Calculated properties

MoReSe4 [No. 187], at 4.5 GPa / r2SCAN+D3(BJ) / volume change: -8.085 %
ScGaO3 [No. 161], at 7.5 GPa / PBE / volume change: -4.004 %
InScZnO4 [No. 160], at 8 GPa / LDA / volume change: -4.255 %
ordered Hf0.5Zr0.5O2 [No. 123], at 2 GPa / PBE / volume change: -0.803 %